Relaxed structures from a DFT study of O on S's site at the Zn core of the 30° Shockley partial in ZnS (F-43m)

They can include metastable forms and reference structures, such as a clean host or a free molecule. Learned potentials proposed many of the starting structures, and made any amorphous part.

The defect in the perfect supercell (OS287Zn288, charge -1, net moment 1 μB), relaxed in r2SCAN:
576
Lattice="19.8046 -18.672 0 19.8046 18.672 0 0 0 15.2456" pbc="T T T"
S 19.8 -16.343 -0.001
Zn 22 -15.563 -0.001
S 15.404 -13.231 -0.001
S 22.006 -13.228 -0.001
Zn 17.603 -12.452 -0.001
Zn 24.207 -12.446 -0.001
S 11.003 -10.117 0
S 17.605 -10.116 0
S 24.211 -10.113 -0.001
Zn 13.204 -9.338 0
Zn 19.807 -9.336 -0.001
S 13.204 -7.003 0
S 19.808 -7.002 0
Zn 8.802 -6.225 0
Zn 15.405 -6.223 0
Zn 22.011 -6.223 0
S 8.801 -3.89 0
S 15.406 -3.889 0
S 22.014 -3.889 0
Zn 4.392 -3.114 -0.001
Zn 11.002 -3.111 0
Zn 17.608 -3.11 0
Zn 24.219 -3.114 0.001
S 4.397 -0.779 -0.001
S 11.002 -0.776 0
S 17.605 -0.776 0.001
S 24.21 -0.779 0
Zn 6.598 0.001 0
Zn 13.203 0.004 0
Zn 19.808 0 0.001
S 6.601 2.336 -0.001
S 13.203 2.338 -0.001
S 19.805 2.335 0
S 26.409 2.33 0
S 33.007 2.326 -0.001
Zn 8.802 3.119 -0.001
Zn 15.402 3.121 0
Zn 22.007 3.111 0.001
Zn 28.613 3.1 0
S 22.006 5.446 0.001
S 28.609 5.438 0
S 8.805 5.453 -0.001
Zn 17.603 6.229 -0.001
Zn 24.207 6.221 0.001
Zn 30.808 6.219 0
S 17.602 8.561 -0.001
S 24.206 8.556 0
Zn 19.802 9.338 0
Zn 26.407 9.332 0
S 19.802 11.671 -0.001
S 26.406 11.668 0
Zn 22 12.447 -0.001
Zn 15.388 12.46 0
S 31.902 -3.886 1.835
Zn 18.702 -15.562 1.905
S 18.705 -13.226 1.905
S 25.306 -13.226 1.905
Zn 14.303 -12.453 1.904
Zn 20.906 -12.448 1.905
S 14.304 -10.116 1.905
S 20.908 -10.113 1.905
S 27.507 -10.113 1.906
Zn 9.903 -9.339 1.906
Zn 16.505 -9.337 1.905
Zn 23.11 -9.334 1.904
Zn 29.708 -9.327 1.905
S 9.903 -7.004 1.906
S 16.506 -7.002 1.906
S 23.112 -7 1.905
S 29.709 -6.998 1.903
Zn 12.103 -6.224 1.906
Zn 18.708 -6.223 1.906
Zn 25.316 -6.221 1.903
Zn 31.913 -6.212 1.898
S 5.497 -3.891 1.905
S 12.103 -3.889 1.906
S 18.709 -3.888 1.906
S 25.338 -3.888 1.896
Zn 7.698 -3.113 1.905
Zn 14.305 -3.11 1.906
Zn 20.913 -3.112 1.907
Zn 27.559 -3.122 1.872
Zn 34.099 -3.122 1.897
S 1.092 -0.78 1.903
S 7.7 -0.778 1.905
S 14.304 -0.776 1.906
S 20.909 -0.778 1.906
S 27.519 -0.787 1.896
S 34.105 -0.781 1.902
Zn 3.293 -0.003 1.904
Zn 9.9 0.003 1.905
Zn 16.505 0.004 1.906
Zn 23.112 -0.002 1.906
Zn 29.733 -0.045 1.872
Zn 36.3 -0.004 1.905
S 3.298 2.332 1.905
S 9.902 2.337 1.905
S 16.503 2.339 1.905
S 23.108 2.333 1.907
S 29.716 2.304 1.895
S 36.308 2.333 1.905
Zn 5.499 3.112 1.905
Zn 12.102 3.121 1.904
Zn 18.705 3.114 1.906
Zn 25.311 3.107 1.906
Zn 31.907 3.102 1.903
S 18.703 5.448 1.906
S 25.307 5.443 1.907
S 31.908 5.44 1.905
S 12.101 5.454 1.903
Zn 7.702 6.227 1.905
Zn 14.298 6.247 1.899
Zn 20.905 6.224 1.906
Zn 27.51 6.216 1.907
S 14.291 8.583 1.889
S 20.904 8.558 1.906
S 27.508 8.553 1.906
Zn 16.496 9.344 1.902
Zn 23.104 9.335 1.906
S 16.496 11.676 1.901
S 23.103 11.669 1.906
Zn 25.304 12.446 1.906
Zn 18.695 12.453 1.902
S 18.677 14.785 1.889
Zn 20.881 15.557 1.899
S 19.804 -16.338 3.811
Zn 22.004 -15.561 3.811
S 15.405 -13.226 3.811
S 22.006 -13.226 3.811
Zn 17.605 -12.448 3.811
Zn 24.206 -12.448 3.811
S 11.004 -10.118 3.811
S 17.606 -10.113 3.811
S 24.207 -10.114 3.811
Zn 13.204 -9.338 3.811
Zn 19.808 -9.335 3.811
Zn 26.408 -9.335 3.811
S 13.205 -7.002 3.811
S 19.809 -7 3.811
S 26.409 -7.003 3.811
Zn 8.801 -6.226 3.812
Zn 15.406 -6.223 3.811
Zn 22.012 -6.222 3.81
Zn 28.613 -6.226 3.807
S 8.8 -3.891 3.812
S 15.407 -3.888 3.812
S 22.021 -3.888 3.809
S 28.618 -3.893 3.804
S 35.2 -3.888 3.808
Zn 4.391 -3.114 3.809
Zn 11.001 -3.112 3.811
Zn 17.609 -3.11 3.813
Zn 24.23 -3.116 3.803
Zn 30.823 -3.123 3.773
S 4.397 -0.78 3.81
S 11.001 -0.777 3.811
S 17.606 -0.775 3.812
S 24.216 -0.781 3.809
S 30.814 -0.787 3.804
S 37.406 -0.778 3.811
Zn 6.597 -0.001 3.811
Zn 13.202 0.004 3.811
Zn 19.809 0.001 3.813
Zn 26.423 -0.011 3.805
Zn 33.011 -0.005 3.807
S 6.6 2.333 3.811
S 13.201 2.338 3.81
S 19.805 2.335 3.812
S 26.413 2.326 3.809
S 33.01 2.332 3.811
Zn 8.8 3.113 3.811
Zn 15.401 3.122 3.81
Zn 22.008 3.111 3.813
Zn 28.619 3.091 3.803
Zn 35.208 3.11 3.811
S 8.801 5.446 3.811
S 22.005 5.445 3.812
S 28.611 5.431 3.809
S 15.398 5.457 3.806
Zn 11.002 6.229 3.811
Zn 17.601 6.229 3.81
Zn 24.208 6.22 3.813
Zn 30.809 6.218 3.81
S 11.001 8.56 3.811
S 17.599 8.563 3.809
S 24.205 8.556 3.812
Zn 13.201 9.345 3.808
Zn 19.799 9.339 3.81
Zn 26.407 9.331 3.812
S 13.198 11.677 3.809
S 19.798 11.673 3.809
S 26.405 11.667 3.812
Zn 21.999 12.449 3.81
Zn 15.398 12.452 3.81
S 21.993 14.783 3.806
Zn 17.595 15.559 3.807
Zn 19.8 18.671 3.811
Zn 18.704 -15.561 5.717
S 18.705 -13.225 5.717
S 25.306 -13.227 5.717
Zn 14.304 -12.45 5.717
Zn 20.906 -12.448 5.717
S 14.305 -10.114 5.717
S 20.907 -10.113 5.717
S 27.507 -10.115 5.717
Zn 16.506 -9.335 5.717
Zn 23.108 -9.335 5.717
S 9.903 -7.005 5.717
S 16.507 -7 5.717
S 23.109 -7.001 5.717
S 29.707 -7.002 5.717
Zn 12.103 -6.225 5.717
Zn 18.709 -6.222 5.717
Zn 25.313 -6.224 5.717
Zn 31.906 -6.216 5.717
S 5.494 -3.891 5.717
S 12.103 -3.89 5.717
S 18.714 -3.887 5.717
S 25.319 -3.891 5.717
S 31.9 -3.885 5.718
Zn 7.695 -3.114 5.717
Zn 14.304 -3.11 5.717
Zn 20.92 -3.113 5.717
Zn 27.526 -3.119 5.717
Zn 34.1 -3.114 5.717
S 1.097 -0.778 5.717
S 7.699 -0.779 5.717
S 14.303 -0.775 5.717
S 20.912 -0.778 5.717
S 27.516 -0.784 5.717
S 34.108 -0.778 5.717
Zn 3.297 -0.001 5.717
Zn 9.899 0 5.717
Zn 16.504 0.006 5.717
Zn 23.117 -0.005 5.717
Zn 29.72 -0.016 5.717
Zn 36.306 -0.002 5.717
S 3.3 2.333 5.717
S 9.901 2.334 5.717
S 16.501 2.341 5.717
S 23.111 2.331 5.717
S 29.713 2.322 5.717
S 36.309 2.334 5.717
Zn 5.5 3.112 5.717
Zn 12.101 3.116 5.717
Zn 18.703 3.115 5.717
Zn 25.315 3.103 5.717
Zn 31.91 3.107 5.717
S 12.101 5.448 5.717
S 18.701 5.45 5.717
S 25.309 5.439 5.717
S 31.909 5.443 5.717
Zn 7.702 6.225 5.717
Zn 14.301 6.232 5.717
Zn 20.903 6.226 5.717
Zn 27.513 6.211 5.717
S 27.509 8.549 5.717
S 14.298 8.565 5.717
S 20.901 8.56 5.717
Zn 9.903 9.339 5.717
Zn 16.499 9.341 5.717
Zn 23.102 9.336 5.717
Zn 29.708 9.332 5.717
S 16.499 11.673 5.717
S 23.101 11.671 5.717
Zn 25.302 12.446 5.717
Zn 18.698 12.45 5.717
S 18.696 14.784 5.717
Zn 20.896 15.559 5.717
S 19.804 -16.338 7.623
Zn 22.004 -15.561 7.623
S 15.405 -13.226 7.623
S 22.006 -13.226 7.623
Zn 17.605 -12.448 7.623
Zn 24.206 -12.448 7.623
S 11.004 -10.118 7.623
S 17.606 -10.113 7.623
S 24.207 -10.114 7.623
Zn 13.204 -9.338 7.623
Zn 19.808 -9.335 7.623
Zn 26.408 -9.335 7.624
S 13.205 -7.002 7.623
S 19.809 -7 7.623
S 26.409 -7.003 7.624
Zn 8.801 -6.226 7.622
Zn 15.406 -6.223 7.623
Zn 22.012 -6.222 7.624
Zn 28.613 -6.226 7.627
S 8.8 -3.891 7.622
S 15.407 -3.888 7.622
S 22.02 -3.888 7.625
S 28.619 -3.894 7.631
S 35.199 -3.887 7.626
Zn 4.39 -3.114 7.624
Zn 11.001 -3.112 7.623
Zn 17.609 -3.11 7.622
Zn 24.23 -3.116 7.631
S 4.396 -0.78 7.624
S 11.001 -0.777 7.623
S 17.606 -0.775 7.622
S 24.216 -0.781 7.625
S 30.815 -0.787 7.63
S 37.406 -0.778 7.624
Zn 6.597 -0.001 7.624
Zn 13.202 0.004 7.623
Zn 19.809 0.001 7.621
Zn 26.422 -0.011 7.629
Zn 33.012 -0.005 7.626
S 6.6 2.333 7.623
S 13.201 2.338 7.624
S 19.805 2.335 7.622
S 26.413 2.326 7.625
S 33.01 2.332 7.623
Zn 8.8 3.113 7.623
Zn 15.401 3.122 7.624
Zn 22.008 3.111 7.621
Zn 28.619 3.091 7.631
Zn 35.208 3.11 7.623
S 8.801 5.446 7.623
S 22.005 5.445 7.621
S 28.611 5.431 7.625
S 15.398 5.457 7.628
Zn 11.002 6.229 7.624
Zn 17.6 6.229 7.624
Zn 24.207 6.221 7.621
Zn 30.809 6.218 7.624
S 11.001 8.56 7.624
S 17.599 8.563 7.625
S 24.205 8.556 7.621
Zn 13.201 9.346 7.627
Zn 19.799 9.339 7.624
Zn 26.407 9.331 7.621
S 13.197 11.678 7.626
S 19.798 11.673 7.625
S 26.405 11.667 7.622
Zn 21.999 12.449 7.624
Zn 15.398 12.452 7.625
S 21.993 14.783 7.628
Zn 17.594 15.559 7.627
Zn 19.8 18.671 7.624
Zn 30.823 -3.123 7.662
Zn 18.702 -15.562 9.529
S 18.705 -13.227 9.529
S 25.306 -13.226 9.529
Zn 14.303 -12.453 9.53
Zn 20.906 -12.448 9.529
S 14.305 -10.116 9.529
S 20.908 -10.113 9.529
S 27.508 -10.113 9.529
Zn 9.903 -9.339 9.528
Zn 16.505 -9.337 9.529
Zn 23.11 -9.334 9.53
Zn 29.708 -9.327 9.529
S 9.903 -7.004 9.528
S 16.506 -7.002 9.529
S 23.112 -7 9.53
S 29.709 -6.998 9.532
Zn 12.103 -6.224 9.528
Zn 18.708 -6.223 9.529
Zn 25.316 -6.221 9.532
Zn 31.913 -6.211 9.537
S 5.497 -3.891 9.529
S 12.103 -3.889 9.528
S 18.709 -3.888 9.528
S 25.337 -3.888 9.538
Zn 7.698 -3.113 9.529
Zn 14.305 -3.11 9.528
Zn 20.913 -3.112 9.528
Zn 34.098 -3.121 9.538
S 1.092 -0.78 9.531
S 7.7 -0.778 9.529
S 14.303 -0.776 9.529
S 20.909 -0.777 9.528
S 27.52 -0.787 9.538
S 34.105 -0.781 9.531
Zn 3.292 -0.003 9.53
Zn 9.9 0.003 9.529
Zn 16.505 0.004 9.528
Zn 23.112 -0.002 9.528
Zn 36.3 -0.004 9.529
S 3.298 2.332 9.53
S 9.902 2.337 9.53
S 16.503 2.339 9.529
S 23.107 2.333 9.527
S 29.716 2.303 9.538
S 36.308 2.332 9.529
Zn 5.499 3.112 9.529
Zn 12.102 3.121 9.53
Zn 18.705 3.114 9.528
Zn 25.311 3.107 9.528
Zn 31.907 3.102 9.531
S 18.703 5.448 9.528
S 25.307 5.443 9.527
S 31.908 5.439 9.529
S 12.101 5.454 9.531
Zn 7.702 6.227 9.529
Zn 14.298 6.248 9.535
Zn 20.905 6.224 9.528
Zn 27.51 6.216 9.527
S 14.291 8.583 9.545
S 20.904 8.558 9.528
S 27.508 8.553 9.527
Zn 16.496 9.343 9.532
Zn 23.104 9.335 9.527
S 16.496 11.676 9.533
S 23.103 11.669 9.528
Zn 25.304 12.446 9.528
Zn 18.695 12.453 9.532
S 18.676 14.785 9.545
Zn 20.881 15.557 9.535
S 31.901 -3.885 9.6
Zn 27.557 -3.122 9.562
Zn 29.734 -0.046 9.562
S 19.799 -16.343 11.435
Zn 22 -15.563 11.435
S 15.404 -13.232 11.435
S 22.006 -13.227 11.435
Zn 17.603 -12.452 11.435
Zn 24.207 -12.447 11.435
S 11.003 -10.117 11.434
S 17.606 -10.116 11.435
S 24.211 -10.112 11.435
Zn 13.204 -9.338 11.434
Zn 19.807 -9.336 11.435
Zn 26.414 -9.331 11.437
S 13.204 -7.003 11.434
S 19.808 -7.002 11.434
S 26.415 -6.999 11.436
Zn 8.802 -6.225 11.434
Zn 15.405 -6.223 11.434
Zn 22.011 -6.223 11.434
Zn 28.615 -6.215 11.445
S 8.801 -3.89 11.434
S 15.406 -3.889 11.434
S 22.014 -3.889 11.434
Zn 4.392 -3.114 11.434
Zn 11.002 -3.111 11.434
Zn 17.608 -3.11 11.434
Zn 24.219 -3.114 11.434
S 4.397 -0.779 11.435
S 11.002 -0.776 11.435
S 17.605 -0.776 11.434
S 24.21 -0.779 11.434
S 37.392 -0.785 11.437
Zn 6.598 0.001 11.435
Zn 13.203 0.004 11.434
Zn 19.808 0 11.434
Zn 26.415 -0.006 11.438
Zn 33.001 -0.011 11.444
Zn 39.592 -0.007 11.437
S 6.601 2.336 11.435
S 13.203 2.338 11.435
S 19.805 2.335 11.434
S 26.408 2.33 11.434
S 33.007 2.324 11.435
Zn 8.802 3.119 11.435
Zn 15.402 3.121 11.434
Zn 22.007 3.111 11.433
Zn 28.613 3.1 11.433
Zn 35.205 3.103 11.437
S 22.005 5.446 11.433
S 28.609 5.438 11.434
S 8.805 5.453 11.435
S 15.401 5.455 11.436
Zn 11.004 6.242 11.437
Zn 17.603 6.229 11.434
Zn 24.207 6.221 11.433
Zn 30.808 6.219 11.434
S 11.004 8.576 11.437
S 17.602 8.561 11.435
S 24.206 8.556 11.433
Zn 19.802 9.338 11.434
Zn 26.407 9.332 11.433
S 19.801 11.671 11.434
S 26.406 11.668 11.434
Zn 22 12.447 11.434
Zn 15.388 12.459 11.434
S 21.996 14.781 11.435
S 28.678 -3.889 11.47
S 35.138 -3.886 11.476
S 30.829 -0.849 11.469
Zn 13.19 9.396 11.454
S 13.177 11.736 11.476
Zn 17.544 15.552 11.454
Zn 30.949 -3.215 11.674
Zn 18.689 -15.575 13.34
S 18.701 -13.236 13.34
S 25.313 -13.219 13.34
Zn 14.304 -12.452 13.34
Zn 20.901 -12.453 13.34
S 14.304 -10.116 13.34
S 20.906 -10.117 13.34
S 27.528 -10.092 13.34
Zn 9.903 -9.339 13.34
Zn 16.505 -9.337 13.34
Zn 23.108 -9.336 13.34
Zn 29.731 -9.278 13.34
S 9.903 -7.003 13.34
S 16.506 -7.002 13.34
S 23.109 -7.002 13.34
S 29.757 -6.939 13.34
Zn 12.103 -6.224 13.34
Zn 18.708 -6.223 13.34
Zn 25.313 -6.223 13.34
Zn 31.908 -5.924 13.339
S 5.498 -3.891 13.34
S 12.103 -3.889 13.34
S 18.709 -3.888 13.34
S 25.317 -3.89 13.34
O 31.908 -3.889 13.342
Zn 33.826 -3.209 13.339
Zn 7.698 -3.112 13.34
Zn 14.305 -3.11 13.34
Zn 20.913 -3.112 13.34
Zn 27.523 -3.122 13.341
S 1.093 -0.78 13.34
S 7.7 -0.777 13.34
S 14.304 -0.776 13.34
S 20.907 -0.778 13.34
S 27.513 -0.783 13.34
S 34.064 -0.844 13.34
Zn 3.293 -0.001 13.34
Zn 9.901 0.003 13.34
Zn 16.505 0.004 13.34
Zn 23.11 -0.002 13.34
Zn 29.723 -0.013 13.339
Zn 36.262 -0.041 13.34
S 3.3 2.334 13.34
S 9.902 2.337 13.34
S 16.503 2.338 13.34
S 23.107 2.333 13.34
S 29.71 2.323 13.339
S 36.295 2.307 13.34
Zn 5.501 3.118 13.34
Zn 12.102 3.121 13.34
Zn 18.705 3.114 13.34
Zn 25.309 3.108 13.34
Zn 31.908 3.105 13.34
S 18.704 5.448 13.34
S 25.307 5.444 13.34
S 31.908 5.442 13.34
S 12.103 5.455 13.34
Zn 7.71 6.245 13.34
Zn 14.3 6.244 13.34
Zn 20.905 6.224 13.34
Zn 27.509 6.217 13.34
S 14.299 8.578 13.34
S 20.905 8.558 13.34
S 27.508 8.554 13.34
Zn 16.501 9.346 13.34
Zn 23.105 9.335 13.34
S 16.497 11.675 13.34
S 23.104 11.669 13.34
Zn 18.694 12.447 13.34
Zn 25.304 12.446 13.34
S 18.686 14.78 13.34
Zn 20.886 15.557 13.34
Zn 30.95 -3.212 15.006
Zn 26.413 -9.331 15.243
S 26.415 -6.998 15.244
Zn 28.615 -6.214 15.235
S 28.68 -3.887 15.211
S 35.139 -3.886 15.203
S 30.83 -0.846 15.21
S 37.393 -0.785 15.243
Zn 26.415 -0.006 15.242
Zn 33.001 -0.009 15.236
Zn 39.593 -0.007 15.243
Zn 35.206 3.103 15.243
S 15.401 5.455 15.244
Zn 11.003 6.243 15.243
S 11.004 8.576 15.243
Zn 13.191 9.395 15.227
S 13.177 11.736 15.205
S 21.996 14.781 15.244
Zn 17.544 15.552 15.226
